compound & symmetry & system & functional & remark & result \\
\hline
4H-silicon carbide & P6$_{3}$mc & C-site Mo, 4H polytype, hexagonal (h) C site, neutral, Mo relaxed off the site, like an interstitial beside a vacancy, 1e20 defects/cm³ & PBEsol (partly with r²SCAN force constants) + T-matrix and Boltzmann transport & the same calculation in r2SCAN missed its lab check; from a small supercell, whose images affect the defect strongly & average inverse relaxation time for phonon-defect scattering at 2 THz (force-constant change ΔK only) 0.38 ns⁻¹; average inverse relaxation time for phonon-defect scattering at 3 THz (force-constant change ΔK only) 2.0 ns⁻¹; average inverse relaxation time for phonon-defect scattering at 4 THz (force-constant change ΔK only) 7.4 ns⁻¹; average inverse relaxation time for phonon-defect scattering at 6 THz (force-constant change ΔK only) 82 ns⁻¹; average inverse relaxation time for phonon-defect scattering at 8 THz (force-constant change ΔK only) 190 ns⁻¹; average inverse relaxation time for phonon-defect scattering at 12 THz (force-constant change ΔK only) 160 ns⁻¹ \\
ZnInGaO4 & R3m & Li on Ga's site, ordered model, charge -2, no free-carrier scattering, 1e20 defects/cm³ & HSE06 (partly with r²SCAN force constants) + T-matrix and Boltzmann transport & the same calculation in r2SCAN missed its lab check on dopants that give free carriers; the defect's scattering is probably a little low; the real, disordered material conducts heat much less well & average inverse relaxation time for phonon-defect scattering at 0.5 THz (force-constant change ΔK only) 0.046 ns⁻¹; average inverse relaxation time for phonon-defect scattering at 1 THz (force-constant change ΔK only) 0.76 ns⁻¹; average inverse relaxation time for phonon-defect scattering at 1.5 THz (force-constant change ΔK only) 5.2 ns⁻¹; average inverse relaxation time for phonon-defect scattering at 2 THz (force-constant change ΔK only) 62 ns⁻¹; average inverse relaxation time for phonon-defect scattering at 3 THz (force-constant change ΔK only) 51 ns⁻¹; average inverse relaxation time for phonon-defect scattering at 4 THz (force-constant change ΔK only) 66 ns⁻¹ \\